Computed values

formula, symmetry, functional, remark, energy relative to the composition-weighted average of In₅As₃SO₂ and In₅P₃SO₂ in their Pmm2 forms [meV/atom]
In5AsP2SO2, Pmm2, PBE0-1/3, doubtful: it includes the strain energy of another functional's geometry, 1.424
orthorhombic As₂In₅O₂PS, Pmm2, MACE-MPA-0+D3(BJ) (machine-learned potential), doubtful: the cell and its end members may not have kept one structure, -5.341